Computed values

a-InGaZnO (In:Ga:Zn = 3:2:1), O atom (bonded to 1 In, 1 Ga and 1 Zn; 2.52 Å from the defect) at interstitial H (charge +1; as a hydroxyl; nearest metals Ga at 2.4 Å, Zn at 2.7 Å, In at 2.7 Å, Ga at 2.8 Å and In at 3.2 Å) by r2SCAN (remark: not checked against measurements; a learned potential made the glass; without the cell's charged background, about 0.2 eV higher per unit of positive charge; with the core hole its sign may differ) -> initial-state O 1s core-level binding energy shift relative to the O average in the defect-free film 0.06 eV, defect-induced initial-state shift in the O 1s binding energy of the same atom 0.05 eV
alpha-Al2O3 (R-3c), C on O's site next to Mg on Al's site, in its lowest form at each charge by DD-r2SCAN (remark: the supercell may bias an open shell's anisotropy; not checked against measurements) -> lowest principal value of the defect elastic dipole, q = -1, Fermi energy at the valence-band maximum (expansion positive) 10.0 eV, intermediate principal value of the elastic dipole tensor (positive = expansive) for charge state -1, Fermi level at the VBM 16.3 eV, maximum eigenvalue of the elastic dipole tensor Pij for q = -1 and EF = E_VBM (positive = expansive) 25.4 eV
fluorinated monoclinic HfO2(-111), with 18.3 F per nm², reaction HfCl2* + 2 F* → Hf vacancy + HfF2Cl2(g) at a top Hf atom (originally bonded to 6 F; already out on the surface, 6.3 Å from its lattice site), in a rebuilt form of the surface, 1.31 nm² cell by rev-vdW-DF2//r2SCAN+rVV10 (remark: not checked against measurements; the surface has many rebuilt forms, and lower ones may exist; the surface is metastable, as it has a lower form) -> energy required for desorption of the etch product 1.93 eV
one fluorine atom adsorbed on a 1T-phase HfS2 monolayer by rev-vdW-DF2 (remark: not checked against measurements) -> E_ads (vs. isolated atom, negative = bound) -2.930 eV
wurtzite aluminum nitride (P63mc), nitrogen–aluminum divacancy (V_{N}–V_{Al}), net spin 1 μB at charge -1 and 0 μB at charge -2 by HSE06 (remark: the carrier changes its orbital on the way; such barriers missed their lab check, and real ones can be far lower) -> classical barrier for electron capture at charge state -1 (configuration-coordinate diagram) 0.70 eV, Marcus barrier for conduction-band electron capture by the -1 charge state 0.99 eV, Marcus barrier for hole capture in charge state -2 0.55 eV
a-InGaZnO (In:Ga:Zn = 1:2:1), Ga atom (bonded to 4 O; to 5 O without the defect; 2.51 Å from the defect) at an O vacancy holding one H (charge +1; as H on metal; the missing O was bonded to 2 In, 1 Ga and 1 Zn; nearest metals Zn at 2.0 Å, In at 2.2 Å, In at 2.3 Å, Ga at 2.5 Å and In at 3.3 Å) by r2SCAN (remark: such values missed their lab check; a learned potential made the glass) -> ⁷¹Ga quadrupole coupling constant (C_Q) 12.6 MHz, EFG tensor asymmetry 0.45
orthorhombic nickel monosilicide (NiSi) (Pnma), Br bound to the Si vacancy, Br next to 6 Ni and 2 Si by r2SCAN (remark: not checked against measurements; the small cell strains the interstitial, raising its energy) -> binding energy Eb between the vacancy and the Br interstitial (zero-point vibrations omitted, positive if binding is favourable) 3.99 eV, interstitial Br–vacancy binding energy including zero-point energy (positive = attractive) 3.99 eV
β-gallium(III) oxide (C2/m), Ga–Ca complex (Ga_{i}–Ca_{Ga}), charge +1, spin 1/2, on the Ga site with 6 O at a mean 2.00 Å, about C1 symmetry, nucleus: Ca with 6 O at 2.16 to 2.30 Å, part of the defect, 5.9 Å from the atom with the most spin by DD-PBE0 on HSE06 geometries (remark: this charge is never the stable one; the isotropic part lacks core polarization) -> ⁴³Ca Fermi contact coupling -0.03 MHz, anisotropic ⁴³Ca hyperfine constant b (A∥ = a + 2b) -0.04 MHz
a-InGaZnO (In:Ga:Zn = 1:4:1), O atom (neighbours Ga at 1.85 Å (which has 5 O), Ga at 1.87 Å (4 O), In at 2.27 Å (6 O)), defect-free, quenched sample 3, 1 eV broadening, energy scale calibrated to ZnO's measured peak by LAK with a full core hole on r2SCAN geometries (remark: not checked against measurements; a learned potential made the glass) -> σ_peak (O K-edge absorption, 1st of 3 peaks) 0.98 Mb, O K-edge XAS peak cross-section (peak 2 of 3) 0.65 Mb, σ_peak (O K-edge XAS, peak 3 of 3) 0.41 Mb
amorphous indium-zinc oxide (1:5 In:Zn), O atom (bonded to 1 In and 3 Zn; 2.53 Å from the defect) at an O vacancy holding two H (charge 0; as two H on metals; the missing O was bonded to 2 In and 2 Zn; nearest metals Zn at 2.1 Å, Zn at 2.1 Å, In at 2.2 Å, In at 2.8 Å and Zn at 3.2 Å) by HSE06 on r2SCAN geometries (remark: such values missed their lab check; a learned potential made the glass) -> NQCC C_Q for ¹⁷O 2.22 MHz
CdTe (F-43m) with Br replacing 1.56% of the Te atoms (2.3×10²⁰ cm⁻³), periodic array of neutral dopants, at the undoped r2SCAN+rVV10 lattice, no spin-orbit coupling by LAK on r2SCAN geometries (remark: not checked against measurements) -> folding-corrected band slope dE/dk at the Fermi surface relative to the undoped band's 0.96, spectral weight of the unfolded band at the Fermi surface 84 %, Br band character at EF 1.8 %, wavefunction weight of the undoped band on the replaced atom at kF 0.9 %
N vacancy with added 2 H near the interface of pseudomorphic Al0.25Ga0.75N on GaN(0001), 1.6 Å into the GaN from interface 1, the Ga face, (0001), of GaN against Al0.25Ga0.75N by r2SCAN (remark: one site in one model; its depth differs with its charge; not checked against measurements) -> total energy gain from adding 2 free H atoms, charge state +2 throughout 3.75 eV